DFT results

Rb2AgRuF6 in Fm-3m, no. 225
functional: r²SCAN+SOC
calculated band gap: 0.0 eV

Ga6N4PAs in P3m1, no. 156
functional: PBEsol
calculated band gap: 0.0 eV

Cu2InGa4 in C2/m, no. 12, -3% biaxial strain in the (100) plane
functional: SOGGA
calculated band gap: 0.0 eV

CS2 in Pa-3, at 2 GPa
functional: HSE06+D3
calculated band gap: 3.9 eV

BaPtO3 in Cmcm
functional: LDA
calculated band gap: 0.6 eV

RuCuC5N6O in I4mm
functional: HSE06
calculated band gap: 3.7 eV

LaYScAlO6 in R3
functional: GW (G0W0@PBE)
calculated band gap: 6.3 eV

ErAgTe2 in P-421m, at 2 GPa
functional: HSE06
remark: doubtful
calculated band gap: 1.5 eV

MgVI4 in C2/m, no. 12, spins up-up-down
functional: TPSSh
calculated band gap: 2.9 eV

SnGe8Si3 in P3m1, no. 156
functional: WC
calculated band gap: 0.0 eV

CuPN2 in I-42d, -2.4% uniaxial strain along [001]
functional: HSE06
calculated band gap: 3.3 eV

Ga4AsSb3 in I-42m, no. 121
functional: PBEsol
remark: doubtful: the gap is so narrow that the bands may be crossed or inverted
calculated band gap: 0.1 eV
experiment: GaAs0.25Sb0.75 (alloy, F-43m): band gap = 0.68 eV (polycrystal, 300 K, optical)